[rev-vdW-DF2] AuSn4InSb4 [P2] (remark: doubtful: it includes the strain energy of another functional's geometry): ΔHf = 0.1 eV/atom